gas-phase dissociative electron attachment e⁻ + ZrCl2(OiPr) → ZrCl2⁻ + OiPr; B2GP-PLYP-D3(BJ)//ωB97X-D3(BJ) (remark: not checked against measurements); 0 K thermochemical limit for the reaction: 4.01 eV
Cu(110)–Rh(110) junction of two fcc metals, stack given from the bottom upwards, 9:8 matched surface cells, coherency strain up to 0.1%, azimuthal misorientation 19° between successive crystals' close-packed rows; DFT (r2SCAN) (remark: this method missed its lab check; an idealized interface; it has moments that may be an artifact); work of adhesion of Rh on Cu: 3.18 J/m^2
gas-phase reaction BiH2(NEt2) → BiH3 + EtN=CHMe; ωB97M(2)//PBE0-D3(BJ) (remark: not checked against measurements); ΔH_298K for the reaction: 44.6 kJ/mol
perovskite SrTiO3 with 2 La for Sr and 2 Ga for Ti in 8 formula units, one quasi-random cell, stress-free, space group Amm2, pseudocubic axes a ≤ b ≤ c, single domain at 0 K and fixed strain; DFT (LDA) (remark: the same calculation in r2SCAN+rVV10 missed its lab check; functionals disagree over twofold along one direction; functionals disagree on whether it's polar; the cell is polar, so this may be a frozen ferroelectric's response; omits the quantum motion that keeps real SrTiO3 non-polar); smallest principal component of the static permittivity tensor: 94.6; intermediate principal static relative permittivity: 163; largest principal static dielectric constant: 220
an isolated pair of neutral In and I atoms, lowest electronic state found, head-on collision, by centre-of-mass energy; scalar-relativistic r2SCAN (remark: not checked against measurements); r_min(E = 1000 eV): 0.735 Å; r_min(E = 3000 eV): 0.530 Å
Al3Nb (I4/mmm), interstitial Nb (Nb_i), with one Al atom displaced from its lattice site, D0_22 structure; DFT (r2SCAN); defect relaxation volume (256-site supercell): 27.7 Å3; nearest defect atom–Al distance: 2.48 Å
GaN, pair made of an As-for-N substitution and a N vacancy (As_N–V_N), in the energetically most favorable arrangement on its migration route; DFT (r2SCAN) (remark: a rival form or path lies close; not checked against measurements); relaxation volume in charge state +1 with the Fermi level at the valence band maximum: 16.0 Å3; trace of the relaxation volume tensor for q = +1, EF at the CBM: 21.7 Å3
the aqueous equilibrium [TaF2(OH)3(H2O)] + HF ⇌ [TaF3(OH)2(H2O)] + H2O; LC-ωPBE-D3(BJ)/SMD//B3LYP-D4 with no outer waters (remark: not checked against measurements, and ωB97M-V/SMD's mean absolute error on binding constants is 8.1 log units); log K value for the reaction at 25 °C: 6.4